Simulation summary

Q: What does PET-MAD, anharmonic (SCPH), static frequency at 300 K, on a structure that the potential relaxed and DFT didn't give for Ag2 Ga2 Se3 Te1 [#5] (temperature: 300)?
A: The static-limit frequency of the softest q = 0 optical phonon at 300 K from SCPH with a machine-learned force field is 23 cm-1.

Task: estimate the PET-OMAD, anharmonic (SCPH), static frequency at 300 K, on a structure that the potential relaxed and DFT didn't result for P1 S2 Sc3 [#71] (temperature: 300).
Answer: static-limit frequency of the softest q = 0 optical phonon at 300 K from SCPH with a machine-learned force field 147 cm-1